Calculated properties

compound & case & method & remark & result \\
\hline
O-terminated TiN(111) with 1 ML O on the sites of the next N layer and H on 1/3 of the O atoms & reaction O-H* + hexyne → O-(hexyne·H)* (hexyne = 3-hexyne), slab cell with a surface area of 0.93 nm² & optB88-vdW//r²SCAN+rVV10 & not checked against measurements & ΔE_r for forming the adsorbed products from the non-interacting reactants -1.45 eV \\
isolated neutral Ne–Si atom pair & lowest-lying state found, classical elastic scattering, repulsive part of the interaction, vs. relative kinetic energy & scalar-relativistic MP2 & not checked against measurements & transport cross-section σ_tr at E = 100 eV 2.20 Å²; transport cross-section σ_tr at E = 300 eV 1.27 Å²; transport cross-section σ_tr at E = 1000 eV 0.519 Å²; transport cross-section σ_tr at E = 3000 eV 0.207 Å² \\
pristine NiSi(010) in the Pnma setting with b as the smallest lattice parameter & surface Si atom (bonded to 4 Ni and Si, and to Al of the adsorbate; 0.1 Å above the adsorbate-free surface's top heavy atom) beside reacted AlH3(NMe3) (split into C3H11AlN (on Ni and Si) and H (on Si)), at a coverage of 0.89/nm² & RPBE ΔSCF on r²SCAN+rVV10 geometries & its lab check passed, but had no case like this; the thin slab distorts; the surface is metastable, as it has a lower form; other products may be lower & silicon 2p3/2 electron binding energy below the Fermi level after calibration against a single experimental peak 98.99 eV; Si 2p3/2 core-level shift with respect to the substrate line -0.69 eV \\
amorphous In-Ga oxide (In:Ga = 1:5) & In atom (bonded to 5 O and 1 H; to 6 O without the defect; 2.08 Å from the defect) at an O vacancy holding one H (charge -1; as H on metal; the missing O was bonded to 1 In and 3 Ga; nearest metals Ga at 1.5 Å, Ga at 2.1 Å, Ga at 2.1 Å, In at 2.3 Å and In at 3.5 Å) & r²SCAN & such values missed their lab check, which had only other elements; a learned potential made the glass; metals trap two of the electrons, and in HSE06 such forms are almost never as stable as charge +1 & QCC C_Q for In-115 197 MHz; η (EFG) 0.64 \\
the gas-phase dissociative electron attachment e⁻ + Mo(NtBu)Me → MoMe⁻ + NtBu & - & PBE0-D3(BJ)//ωB97X-D3(BJ) & not checked against measurements & thermochemical onset at 0 K 3.66 eV \\
an isolated pair of neutral N and Cs atoms & lowest electronic state found, relative to the separate atoms & scalar-relativistic MP2 & not checked against measurements & interatomic potential energy U(r) at r = 1.1 Å 42.46 eV; interatomic potential energy U(r) at r = 1.2 Å 25.45 eV; interatomic potential energy U(r) at r = 1.3 Å 15.04 eV; interatomic potential energy U(r) at r = 1.4 Å 8.736 eV; interatomic potential energy U(r) at r = 1.5 Å 4.963 eV; interatomic potential energy U(r) at r = 1.6 Å 2.754 eV \\
amorphous MoO3 with 4.1 OH per nm² (a model of molybdenum's native oxide) & reaction BuSH → SBu* + H* (by S-H scission; BuSH = butanethiol), 1.46 nm² cell, gas at 10 Pa & transition-state theory on HSE06-D3(BJ)//r²SCAN+rVV10 & r2SCAN+rVV10 missed its lab check on sticking probabilities; an upper limit; from a constrained structure, not a true saddle; one patch of a glass that a learned potential made; other bonds change too; the product can fall back, so it assumes a further step that takes 1 s; with estimated vibrations & base-10 logarithm of the per-site net rate in s⁻¹ at 150 °C, assuming no competing reactions -6.9; base-10 logarithm of the per-site net rate in s⁻¹ at 250 °C, assuming no competing reactions -7.8; base-10 logarithm of the per-site net rate in s⁻¹ at 350 °C, assuming no competing reactions -8.8; base-10 logarithm of the per-site net rate in s⁻¹ at 450 °C, assuming no competing reactions -9.6 \\
otherwise H-terminated Si(001)-(2×1) & reaction PH2* + H* → PH* + H2(g) (elimination from an adsorbed fragment; the group's H leaves with the other site's H) at the two atoms of one dimer (Ge-PH2 and Ge-H), lateral cell area of 2.36 nm² & r²SCAN+rVV10 & - & TS distance between the two H atoms that become bonded 0.78 Å; R(P-H) in the transition-state geometry, bond broken 2.34 Å; R(Ge-H) in the transition-state geometry, bond broken 2.45 Å; minimum possible magnitude of the imaginary frequency at the saddle point 282 cm⁻¹ \\
an isolated pair of neutral V and Ga atoms & lowest electronic state found, spin-unrestricted & scalar-relativistic r²SCAN & - & twice the total spin projection (2S_z) at 0.6 Å 2; twice the total spin projection (2S_z) at 0.7 Å 2; twice the total spin projection (2S_z) at 0.8 Å 2; twice the total spin projection (2S_z) at 0.9 Å 2; twice the total spin projection (2S_z) at 1 Å 2; twice the total spin projection (2S_z) at 1.1 Å 2 \\
oxygen vacancy (V_O) in amorphous indium zinc oxide with In:Zn = 2:1 & S4 (168-atom structural model) & HSE06 + transition-state theory with r²SCAN prefactors & a learned potential made the glass; not checked against measurements & activation energy for defect diffusion (charge +2, 100–400 °C) 1.16 eV; log10 of the pre-exponential factor of the diffusion coefficient in cm²/s, q = +2, from 100 to 400 °C -1.0 \\
GaMe3 adsorbed on hydroxylated monoclinic ZrO2(-111), with 4.5 bridging OH per nm² & molecularly adsorbed at 0.75 per nm² & RPA@PBEsol//r²SCAN+rVV10 & not checked against measurements; a bond of the surface opens & adsorbate binding energy E_b (more negative = stronger binding) -1.14 eV \\
a-Al2O3 with an OH site density of 7.2 sites/nm² & reaction C4H11O3Si* + H* → Si(nBu)(OH)3 at a full inhibitor layer of butyltrihydroxysilane (bound by Si(nBu)(OH)3 + OH* → SiC4H11O3* + H2O; 3.6 per nm²), slab cell with a surface area of 1.11 nm² & transition-state theory on r²SCAN+rVV10 & this method missed its lab check on layers' densities and losses; one patch of a glass that a learned potential made; the slab has a lower form; with estimated vibrations & forward activation energy from the Arrhenius equation at 250 °C 0.86 eV; decadic logarithm of the prefactor k_0 (in s⁻¹) for the forward step at 250 °C 12.9; log10 of the forward rate constant in s⁻¹ at 250 °C 4.6; log10 of the rate constant of the reverse reaction in s⁻¹ at 250 °C 11.9; Arrhenius activation energy of the gaseous product's desorption step, 250 °C 1.91 eV; lg(A/s⁻¹), desorption of the gaseous product, T = 250 °C 19.7 \\
a-TiO2 with an OH site density of 4.1 sites/nm² & reaction O-H* + MoCl5 → O-MoCl4* + HCl at a full inhibitor layer of aniline (bound by aniline + OH* → C6H6N* + H2O; 2.7 per nm²), less one molecule per cell,, surface cell area 1.46 nm², p = 10 Pa & transition-state theory on HSE06-D3(BJ)//r²SCAN+rVV10 & not checked against measurements; from a constrained structure, not a true saddle; one patch of a glass that a learned potential made; the products lie above the transition state; with estimated vibrations & log10[k(400 °C)/s⁻¹] for the adsorbed precursor state reacting 9.8 \\
N-covered Cu(110) at a coverage of 2.8 N atoms/nm², starting from the clean surface & A = 0.72 nm² per surface cell & r²SCAN+rVV10 & - & initial mean Bader charge of surface Cu later bonded to 1 added N -0.01 e; mean net atomic charge (Bader) after modification, surface Cu with 1 added N neighbours 0.20 e; initial mean bond distance to back-bonded Cu neighbours, intact bonds, for surface Cu that takes up 1 added N 2.509 Å; avg. Cu-Cu back bond length, modified surface, intact bonds, surface Cu with 1 added N 2.551 Å \\
a-InGaO (In:Ga = 2:1) & Ga atom (bonded to 4 O; 3.02 Å from the defect) at interstitial H (charge -1; as H on metal; nearest metals Ga at 1.8 Å, In at 1.8 Å, In at 2.9 Å, Ga at 3.0 Å and Ga at 3.3 Å) & r²SCAN & such values missed their lab check; a learned potential made the glass; usually not the lowest form at this charge & ⁷¹Ga C_Q -10.6 MHz; η (EFG) 0.71 \\
model native oxide of Cu: Cu2O(100), bridging OH coverage 5.6 per nm² & reaction O-H* + Mo(NtBu)2(NMe2)2 → O-Mo(NtBu)2(NMe2)* + HNMe2 (Mo(NtBu)2(NMe2)2 = bis(tert-butylimido)bis(dimethylamido)molybdenum), slab cell with a surface area of 1.43 nm² & rev-vdW-DF2//r²SCAN+rVV10 & r2SCAN+rVV10 missed its lab check on barriers & transition-state energy relative to the adsorbed state 0.40 eV; transition-state energy relative to the separated reactants -0.62 eV \\
a-InZnO (In:Zn = 1:3) & O atom (neighbours Zn at 1.84 Å (which has 3 O), Zn at 2.01 Å (4 O), Zn at 2.08 Å (4 O), Zn at 2.35 Å (5 O); 3.54 Å from the defect) at an O vacancy (charge +2; the missing O was bonded to 1 In and 3 Zn; nearest metals In at 2.1 Å, Zn at 2.3 Å, Zn at 2.7 Å, Zn at 3.1 Å and Zn at 3.2 Å) & r²SCAN with a full core hole & such values missed their lab check; a learned potential made the glass & O K-edge NEXAFS onset shift referenced to the same atom without the defect -0.43 eV; defect-induced shift of the same atom's O K-edge absorption centroid -0.33 eV \\
amorphous InGaZnO_x (In/Ga/Zn molar ratio 1/3/2) & O atom (neighbours Ga at 1.84 Å (which has 3 O), Ga at 1.92 Å (5 O), Zn at 2.12 Å (4 O), In at 2.58 Å (6 O); 3.24 Å from the defect) at an O vacancy (charge +1; the missing O was bonded to 2 Ga and 1 Zn; nearest metals Ga at 1.9 Å, Ga at 1.9 Å, Zn at 2.8 Å, Ga at 3.2 Å and Ga at 3.3 Å) & r²SCAN & a learned potential made the glass; this form is never the stable one in HSE06 & integrated s spin density within the atom's PAW sphere 0.003 electrons; p-projected spin density integrated over the atomic PAW sphere 0.084 electrons \\
wurtzite gallium nitride & vacancy–H complex (V_Ga–H_i), charge 0, spin 1, about Cs symmetry, nucleus: N with 3 Ga at 1.88 to 1.89 Å, 3.41 Å from the atom with the most spin & PBEsol on HSE06 geometries & - & ¹⁴N isotropic hyperfine coupling constant 11.0 MHz; ¹⁴N anisotropic hyperfine constant b (A∥ = a + 2b) 5.71 MHz; ¹⁴N NQCC -0.32 MHz; Voronoi spin population of the atom 0.260 electrons \\
short-circuited Pt(001)/PbTiO3(001)/Pt(001) capacitor with a tetragonal P4mm film & 17 cation planes thick, ending in PbO, fcc Pt strained to fit the film, abrupt single-domain model, with Ca in place of all the outermost cations at its top interface & TASK on r²SCAN+rVV10 geometries & not checked against measurements; carriers spilled into the film in r2SCAN+rVV10, so barriers and fields reflect a pinned band edge, not the interface & difference in average electron barrier height of the two interfaces (polarization up minus down) -1.11 eV \\
pre-reaction complex of the gas-phase protolysis TiF4 + (CH3)3CNH2 → Ti((CH3)3CNH)F3 + HF & singlet state & PW6B95-D3(BJ)//ωB97X-D3(BJ) & not checked against measurements & ΔH_298 with respect to the isolated reactants -82.7 kJ/mol \\
gas-phase dissociative ionization e⁻ + MoCl2(OMe) → MoCl(OMe) + Cl⁺ + 2 e⁻ & - & B2GP-PLYP-D3(BJ)//ωB97X-D3(BJ) & not checked against measurements & thermochemical onset at 0 K 17.14 eV \\
F-covered amorphous HfO2 (6.7 F atoms/nm²) & reaction Hf(C2H5)4* → Hf vacancy + Hf(C2H5)4(g) at a top Hf atom (originally bonded to 5 F and 1 O), A = 1.19 nm² per surface cell & RPBE//r²SCAN+rVV10 & not checked against measurements; a state may be metastable; one patch of a glass that a learned potential made; the surface is metastable, as it has a lower form & energy cost of releasing the etch product from the surface into the gas phase -0.90 eV \\
gas-phase reaction AlH2(hfac) → Al(hfac) + H2 & hfac: hexafluoroacetylacetonate & PBE0-D3(BJ) & not checked against measurements & enthalpy change for the reaction at 298 K 134.6 kJ/mol; molar reaction entropy at 298 K, 1 bar 124 J/(mol K) \\
reaction 3 Al(CH3CH(CH2)CH3)3(g) + 1/3 [CuCl]3(g) → CuAl2(s) + Al(CH3CH(CH2)CH3)2Cl(g) + 7 CH3C(CH2)CH3(g) + 7/2 H2(g) & - & r²SCAN+rVV10//rev-vdW-DF2 & this method missed its lab check, putting depositions too far uphill & ΔE_rxn (electronic) 3.41 eV; Gibbs free energy of reaction at 200 °C and 1 bar partial pressure of each gas -3.32 eV; Gibbs free energy of reaction at 300 °C and 1 bar partial pressure of each gas -4.52 eV; Gibbs free energy of reaction at 400 °C and 1 bar partial pressure of each gas -5.72 eV \\
Bi adatom on a free-standing 1T-TiS2 monolayer with a nearest-neighbour S divacancy across the layer, one vacancy in the top and one in the bottom face & - & HSE06+rVV10 on r²SCAN+rVV10 geometries & the same calculation in r2SCAN+rVV10 missed its lab check; the empty opening is metastable & depth of the deepest binding site below the free-atom energy (positive if bound) 2.15 eV; energy at the penetration transition state, referenced to the free atom -0.97 eV; most favourable site energy, adatom on the perfect sheet taken as zero -1.10 eV; saddle-point energy for permeation through the sheet, relative to an adatom on the pristine sheet 0.08 eV \\
gas-phase ion-pair formation e⁻ + SnH3(NMe2) → SnH2(NMe2)⁺ + H⁻ + e⁻ & - & r²SCAN-D4//ωB97X-D3(BJ) & not checked against measurements & thermochemical onset at 0 K 8.86 eV \\
bare cubic TaN(100), distorted & C atom (bonded to 2 H, O and C) of intact adsorbed EtOH, coverage 0.65 per nm² & r²SCAN+rVV10 & the thin slab distorts; the surface is metastable, as it has a lower form & d_C-H 1.09 Å; d_C-O 1.45 Å; bond length d(C-C) 1.51 Å; vertical offset Δz from the highest non-H atom of the pre-adsorption surface 2.5 Å \\
monoclinic HfO2(010) between Mo(110) electrodes & Mo atom (bonded to 1 O at 2.16 Å and 8 Mo at 2.61 to 3.13 Å; in the electrode's outer plane) in a stack & r²SCAN & one small model of the interface & Bader atomic charge Q_B(Mo) in the electronic ground state 0.08 e \\
AlH2F(ads) → AlHF(ads) + H(ads) on Al-terminated RuAl(100) & - & r²SCAN+rVV10//rev-vdW-DF2 & the same calculation in rev-vdW-DF2 missed its lab check & activation barrier relative to the adsorbed reactant 1.30 eV; TS energy vs. gas-phase reactant -1.36 eV \\
scandium-doped wurtzite AlN (50% of cation sites) with dopants only in alternate basal planes & Al24Sc24N48 supercell, cell relaxed to zero stress, no domain walls & DFT-LDA & - & piezoelectric strain coefficient d31 -15.4 pm/V; piezoelectric strain coefficient d15 -3.9 pm/V \\
bare Cu(111) versus methylated amorphous SiO2 (a model of SiOCH), with 2.8 Si-CH3 and 1.4 OH per nm² & initial uptake of SiH2I2 with no inhibitor, precursor at 10 Pa & transition-state theory on rev-vdW-DF2//r²SCAN+rVV10 (no better than guessing on published processes) & this method missed its lab check on sticking probabilities; first steps on ideal surfaces, not a film's selectivity; one patch of a glass that a learned potential made; the slab may have a lower form; this approach missed its lab check on selectivity; uptake on Cu(111) may be too high & orders of magnitude by which uptake on Cu(111) is faster than on SiOCH at 250 °C 10.0; orders of magnitude by which uptake on Cu(111) is faster than on SiOCH at 400 °C 9.0; orders of magnitude by which uptake on Cu(111) is faster than on SiOCH at 550 °C 8.4 \\